Calculations on SiH2Cl2 adsorbed on GaN(0001), with NH2 on three in four of the top Ga atoms and NH3 on the rest (coverage 0.95 per nm², intact) with HSE06-D3//r2SCAN+rVV10 (remark: not checked against measurements; the slab has an unscreened polarization field) yield an adsorption energy (negative if bound) of -0.43 eV.
With RPA@PBEsol//r2SCAN+rVV10, we obtain for MoF6 adsorbed on Ru(0001), with a full layer of H in fcc hollows (coverage 0.99 per nm², intact) (remark: not checked against measurements) an adsorption energy (negative if bound) of -0.54 eV.
With optB88-vdW//rev-vdW-DF2, we obtain for CH3CH2CH3 adsorbed on Si-terminated t-MoSi2(112) (remark: the same calculation in rev-vdW-DF2 missed its lab check) an adsorption energy (negative if bound) of -0.39 eV and a formation energy (against CH4(g) and H2(g)) of 0.94 eV.
With RPBE-D3//r2SCAN+rVV10, we obtain for AlEt3 adsorbed on fluorinated monoclinic ZrO2(-111), with 18.0 F per nm² (coverage 0.75 × 10¹⁴ cm⁻², molecular state) (remark: not checked against measurements; partly dissociated, with a bond stretched by over 18%; counts from the monomer, though the vapour can be largely dimers; the surface is metastable, as it has a lower form; a bond of the surface opens) an adsorption energy (negative if bound) of -0.69 eV.
Calculations on adsorbed CH2NH on Al/Ni-terminated NiAl(110) with r2SCAN+rVV10//rev-vdW-DF2 (remark: the same calculation in rev-vdW-DF2 missed its lab check) yield an adsorption energy (negative if bound) of -1.38 eV and a formation energy (against CH4(g), NH3(g) and H2(g)) of 1.30 eV.
With HSE06-D3//r2SCAN+rVV10, we obtain for H2S on fluorinated α-Al2O3(0001) with 5.1 nm⁻² terminal F and 5.1 nm⁻² bridging F (coverage 0.73 × 10¹⁴ cm⁻², molecular state) (remark: not checked against measurements) an adsorption energy (negative if bound) of -0.67 eV.
Calculations on NiCp2 adsorbed on α-cristobalite SiO2(101) with 2.4 OSiMe3 and 2.4 OH per nm² (coverage 0.61 × 10¹⁴ cm⁻², molecular state) with rev-vdW-DF2//r2SCAN+rVV10 (remark: not checked against measurements; one of several forms of this termination; at best metastable, as a reacted form is lower in r2SCAN+rVV10) yield an adsorption energy (negative if bound) of -0.41 eV.
Calculations on HBr adsorbed on a free monolayer of MoS2, with one top S in 16 missing (coverage 0.72 per nm², intact) with r2SCAN+rVV10 (remark: not checked against measurements) yield an adsorption energy (negative if bound) of -0.27 eV.